r2SCAN+rVV10 run on ZnGaPbBi₃ in Imm2, no. 44 finished: modulus of rigidity (G) = 16 GPa, modulus of elasticity in tension = 42 GPa
r²SCAN run on GdYGa₂O₆ in Pmc2₁, no. 26 finished: modulus of rigidity (G) = 92 GPa, modulus of elasticity in tension = 240 GPa
r²SCAN run on Sc₄SeS₂ in Cmcm, no. 63 finished: modulus of rigidity (G) = 38 GPa, modulus of elasticity in tension = 100 GPa
r²SCAN run on Sr₃Ga₂O₆ in I4/mmm, no. 139 finished: modulus of rigidity (G) = 61 GPa, modulus of elasticity in tension = 158 GPa
r²SCAN run on Al₈Si in I4/mmm, no. 139 finished: modulus of rigidity (G) = 38 GPa, modulus of elasticity in tension = 99 GPa
r2SCAN+rVV10 run on SrAg₅In₇ in Imm2, no. 44 finished: modulus of rigidity (G) = 29 GPa, modulus of elasticity in tension = 77 GPa
r2SCAN+rVV10 run on Ca₃TiO₅ in I4/mcm, no. 140 finished: modulus of rigidity (G) = 52 GPa, modulus of elasticity in tension = 132 GPa
r²SCAN run on YTi₄N₅ in R-3m, no. 166 finished: modulus of rigidity (G) = 178 GPa, modulus of elasticity in tension = 436 GPa
GGA-PBEsol run on CeB₂C₂ in P4/mbm, no. 127 finished: modulus of rigidity (G) = 134 GPa, modulus of elasticity in tension = 321 GPa
r2SCAN+rVV10 run on La₂SnO in P4/nmm, no. 129 finished: modulus of rigidity (G) = 32 GPa, modulus of elasticity in tension = 84 GPa
r²SCAN run on Ca₅Pd₂ in C2/c, no. 15 finished: modulus of rigidity (G) = 15 GPa, modulus of elasticity in tension = 39 GPa
r2SCAN+rVV10 run on Ag₈BiTe₆ in R-3, no. 148 finished: modulus of rigidity (G) = 12 GPa, modulus of elasticity in tension = 32 GPa
r²SCAN run on Ca₅MgO₆ in C2/m, no. 12 finished: modulus of rigidity (G) = 84 GPa, modulus of elasticity in tension = 204 GPa
r²SCAN run on Ti3ZnN in Cmcm finished: modulus of rigidity (G) = 106 GPa, modulus of elasticity in tension = 260 GPa
r²SCAN run on HoFe₄Al₈ in I4/mmm, no. 139 finished: modulus of rigidity (G) = 90 GPa, modulus of elasticity in tension = 216 GPa
r²SCAN run on MoP in P-6m2 finished: modulus of rigidity (G) = 146 GPa, modulus of elasticity in tension = 363 GPa